| formula | case | method | result |
|---|---|---|---|
| interstitial C atom in the subsurface layers of the Al/Ru-terminated RuAl(110) slab | 1.3 C atoms/nm², most stable site up to 2.15 Å deep | rev-vdW-DF2 | vertical position of C above the clean surface's outermost atoms -0.86 Å; shortest d(C–Ru) 2.00 Å; shortest d(C–Al) 2.01 Å; atoms-in-molecules (AIM) charge of carbon -1.41 e |
| transition state of carbon in-diffusion at the (10-11) surface of ruthenium | 1.5 C atoms/nm², between its most stable site on the surface and that up to 2.15 Å deep | rev-vdW-DF2 | vertical position of C above the clean surface's outermost atoms -0.14 Å; shortest d(C–Ru) 1.86 Å; atoms-in-molecules (AIM) charge of carbon -0.68 e |
| transition state for diffusion of C into the Si-terminated MnP-type RhSi(011) surface | axes b < a < c, 1.3 C atoms/nm², between its most stable site up to 2.15 Å deep and that 2.15 to 4.3 Å deep | rev-vdW-DF2 | vertical position of C above the clean surface's outermost atoms -4.42 Å; shortest d(C–Si) 2.02 Å; shortest d(C–Rh) 2.09 Å; atoms-in-molecules (AIM) charge of carbon -1.38 e |
| interstitial C atom in the subsurface layers of the Si/Ti-terminated Ti5Si3(0001) slab | 2.1 C atoms/nm², most stable site 2.15 to 4.3 Å deep | rev-vdW-DF2 | vertical position of C above the clean surface's outermost atoms -3.85 Å; shortest d(C–Ti) 2.15 Å; atoms-in-molecules (AIM) charge of carbon -1.82 e |